Crystal & Space group & System & Theory & Remark & Result \\
\hline
gaseous (CF3)2C=CH2⁺ & - & doublet, cation of: hexafluoroisobutene & ωB97X-D3(BJ) & - & sum of Hirshfeld atomic charges in the CH2 group 0.49 e; algebraically smallest Hirshfeld (stockholder) charge on an individual C atom not attached to H 0.09 e; highest Hirshfeld atomic charge of any C without C–H bonds 0.25 e; min. signed Hirshfeld charge on one F atom -0.02 e; max. Hirshfeld charge on one F atom -0.01 e; integrated spin density on the CH2 fragment (Hirshfeld partitioning) 0.47 \\
diamond(111), with one H on each top C atom & - & reaction C-H* + MoO2Cl2 → C-MoO2Cl* + HCl (ligand exchange on a hydrogen-ended surface), lateral cell area of 0.88 nm² & r2SCAN+rVV10 & - & R(H-Cl) in the transition-state geometry, new bond 1.37 Å; R(Mo-C) in the transition-state geometry, new bond 3.19 Å; d(C–H) at the TS (bond cleaved) 2.63 Å; d(Mo–Cl) at the TS (bond cleaved) 2.82 Å; lower bound on the imaginary frequency of the transition state 104 cm⁻¹ \\
gaseous N,N'-diisopropylacetamidine (HiPr-amd) & - & C atom (bonded to 3 H and C; C-C 1.51 Å), gas phase, single molecule & PBEsol ΔSCF on r2SCAN+rVV10 geometries & - & carbon 1s ionisation energy referred to the vacuum level and calibrated against one measured line 290.75 eV; C 1s core-level shift with respect to C bound to 4 H atoms in gaseous CH4 -0.09 eV \\
gas-phase dissociative ionization e⁻ + SiH2(NCMe) → SiH(NCMe) + H⁺ + 2 e⁻ & - & NCMe: acetonitrile & r2SCAN-D4//ωB97X-D3(BJ) & not checked against measurements & 0 K thermochemical threshold energy 16.52 eV \\
bare Mo(110) versus AlN(0001), with NH2 on three in four of the top Al atoms and NH3 on the rest & - & initial uptake of MoCl5 after the inhibitor 3-hexyne (100 Pa; a layer with a one-molecule gap in each cell wherever it stays), precursor at 10 Pa & transition-state theory on rev-vdW-DF2//r2SCAN+rVV10 (no better than guessing on published processes) & this method missed its lab check on sticking probabilities; first steps on ideal surfaces, not a film's selectivity; this approach missed its lab check on selectivity; uptake on AlN may be too low; uptake on Mo(110) may be too high & log10 of the uptake rate ratio of Mo(110) to AlN at 250 °C 4.6; log10 of the uptake rate ratio of Mo(110) to AlN at 400 °C 4.7; log10 of the uptake rate ratio of Mo(110) to AlN at 550 °C 4.7 \\
MoCl5 adsorbed on the clean TiN(100) surface & - & adsorbed without dissociation, 0.86/nm² & r2SCAN+rVV10 & - & Q_Bader(adsorbate), net -1.43 e; adsorbate-induced work-function shift, Δφ 2.37 eV; absolute Hirshfeld spin moment of the adsorbate 2.07 Bohr magnetons \\
aqueous cleavage of the Si-O bond of Si(OSi(OH)3)F2-OSi(OH)3 (a cluster model of SiO2) by H3PO4 & - & associative pathway, 3 additional explicit waters, etchant concentration 1 mol/L & PBE0-D3(BJ)/SMD//B3LYP-D4 & this method missed its lab check & relative Gibbs energy of the pre-reactive complex (25 °C, separated reactants as zero) 3.3 kJ/mol; ΔG(separated reactants → intermediate adduct) at 25 °C 14.7 kJ/mol; free energy of the second transition state (Si–O bond breaking and 2 hydrogen transfers) with respect to the isolated reactants at 25 °C 41.7 kJ/mol; Gibbs free energy of the product complex relative to the separated reactants at 25 °C 22.3 kJ/mol \\
aqueous-phase oxidation of GeH2(OH)-SGeH3 (a model cluster for GeS2) with H2O2 at the Ge-S bond & - & 3 extra explicit H2O, [etchant] = 1 M, multistep oxidation pathway & LC-ωPBE-D3(BJ)/SMD//B3LYP-D4 & this method missed its lab check; leaves out a competing branch in which the oxidant splits; B3LYP-D4 and ωB97M-V disagree, so the saddle may be misplaced & ΔG‡ at 25 °C (maximum rise in G from the reactants or any prior minimum) 192.2 kJ/mol; log10 of the reaction rate per bond in 1/s from the Eyring equation at 25 °C with 1 M etchant -20.9 \\
the gas-phase dissociative electron attachment e⁻ + In(OAc) → In⁻ + OAc & - & - & CCSD(T)//ωB97X-D3(BJ) & not checked against measurements; an atom's spin-orbit lowering may be too small & 0 K thermochemical threshold energy 4.14 eV \\
the aqueous cleavage of the Si-C bond of SiF3-CH3 (a cluster model of a low-k organosilicate) by two HF & - & 3 further explicit waters, etchant at 1 mol/L, its parts already together, associative path & ωB97M-V/SMD//B3LYP-D4 & this method missed its lab check & ΔG‡ at 25 °C (maximum rise in G from the reactants or any prior minimum) 141.2 kJ/mol; log10 of the reaction rate per bond in 1/s from the Eyring equation at 25 °C with the preassociated etchant complex at 1 M -11.9 \\
gas-phase dissociative ionization e⁻ + InCl(OiPr) → In(OiPr) + Cl⁺ + 2 e⁻ & - & - & B2GP-PLYP-D3(BJ)//ωB97X-D3(BJ) & not checked against measurements & 0 K thermochemical threshold energy 14.84 eV \\
pair of neutral Ga and Cd atoms in vacuum & - & zero of energy at infinitely separated atoms, lowest electronic state obtained & scalar-relativistic ωB97M-V & not checked against measurements & E_int at R = 0.7 Å 690.5 eV; E_int at R = 0.8 Å 426.4 eV; E_int at R = 0.9 Å 270.6 eV; E_int at R = 1 Å 172.1 eV; E_int at R = 1.1 Å 107.9 eV; E_int at R = 1.2 Å 68.44 eV \\
alpha-quartz SiO2 & P3_221, No. 154 & C_Si-Cu_i associate, charge 0, spin 1/2, about C2 symmetry, nucleus: C with 2 O at 1.28 Å and 1 Cu at 1.91 Å, part of the defect, 1.91 Å from the atom with the most spin & r2SCAN on HSE06 geometries & in a test radical the isotropic part was over 25% off the all-electron value & ¹³C Fermi contact term a 387 MHz; b(¹³C) (where A∥ = a + 2b) 17.1 MHz \\
Ga-substituted rutile TiO2 (8-f.u. supercell, 2 Ga_Ti, 1 oxygen vacancy) & - & most stable configuration found, (110)-oriented film, -2% in-plane biaxial strain, Cm symmetry & LDA & not checked against measurements; for one orientation of the dopants & total-energy difference (strained minus stress-free cell) 42.1 meV per formula unit; mean in-plane stress σ∥ (tension positive) -11.3 GPa \\
beta-Ga2O3 & C2/m, No. 12 & Ni_i center, in the lowest-lying minimum on its diffusion path & HSE06 & a rival form or path lies close; not checked against measurements & relaxation volume in charge state +1 with the Fermi level at the valence band maximum 10.8 Å³; trace of the relaxation volume tensor for q = +1, EF at the CBM 18.2 Å³ \\
Zn substituting for Si at the (112)[1-10] symmetric tilt grain boundary in C11b MoSi2 & - & 4.89 solute atoms per nm² & r2SCAN + Landauer transport & this method missed its lab check on pure metals' clean boundaries; may not be converged; sensitive to the cell, as the crystal has few channels & impurity-induced excess boundary resistance (resistance × area) 5.9 fΩ m²; AR 20.8 fΩ m²; mean electron reflection probability 73.0 %; areal Landauer conductance 0.03514 ×10¹⁵ S/m² \\